First-principles data

Calculations on TiSSe (space group Pc) with PBEsol yield a ΔE vs. I212121 order of -0.253 meV atom⁻¹.
With HSE06, we obtain for GaAgSO (space group Pc) (P1-ordered, unlike-pair fraction 50%) (remark: doubtful: it includes the strain energy of another functional's geometry) a ΔE vs. I212121 order of 12.50 meV atom⁻¹.
Calculations on MgGeSbAs (space group C2) (C2-ordered, unlike-pair fraction 67%) with PBEsol yield a ΔE vs. I212121 order of -0.009 meV atom⁻¹.
With PBEsol, we obtain for AlKSeTe (space group Cc) a ΔE vs. I212121 order of -12.77 meV atom⁻¹.
With AM05, we obtain for AlCuSSe (space group Cc) (P1-ordered, unlike-pair fraction 67%) (remark: doubtful: it includes the strain energy of another functional's geometry) a ΔE vs. I212121 order of -4.317 meV atom⁻¹.
Calculations on AlCuSTe (space group Ama2) with MS2 (remark: doubtful: it includes the strain energy of another functional's geometry) yield a ΔE vs. I212121 order of 41.94 meV atom⁻¹.